Simulation summary

| formula | theory | remark | result |
|---|---|---|---|
| cubic titanium carbide (100) with an orthorhombic platinum silicide (100) overlayer | r2SCAN+rVV10 | - | work of separation W_sep 2.74 J/m^2; shortest interatomic distance across the interface 1.85 Å; contact potential difference (CPD) 0.449 eV |
| rhombohedral ScAlCO(01-12) with a hexagonal magnesium(10-10) overlayer | r2SCAN+rVV10 | this method failed a lab check: work of separation | work of separation W_sep 1.19 J/m^2 |
| cubic neodymium monoselenide (100) with a rock-salt terbium monotelluride (100) overlayer | r2SCAN+rVV10 | - | work of separation W_sep 0.939 J/m^2; shortest interatomic distance across the interface 2.80 Å; contact potential difference (CPD) 0.900 eV |
| Fm-3m Pb(110) on P21/c As2Se3(010) | r2SCAN+rVV10 | this method failed a lab check: work of separation | work of separation W_sep 0.409 J/m^2 |
| I4/mmm Rb2HgO2(110) on P63/mmc BN(0001), fit 2 | r2SCAN+rVV10 | - | work of separation W_sep 0.306 J/m^2; shortest interatomic distance across the interface 3.27 Å; interface dipole barrier 0.0510 eV |
| P-6m2 MoP(10-10) on Fm-3m BaTe(100) | r2SCAN+rVV10 | this method failed a lab check: work of separation | work of separation W_sep 0.724 J/m^2 |
| rhombohedral KYS2(10-14) with a rock-salt magnesium oxide (100) overlayer | r2SCAN+rVV10 | - | work of separation W_sep 0.349 J/m^2; shortest interatomic distance across the interface 2.85 Å; interface dipole barrier 0.325 eV |
| Fd-3m LiGa(111) on Pcca BiGaO3(001) | r2SCAN+rVV10 | this method failed a lab check: work of separation | work of separation W_sep 1.39 J/m^2 |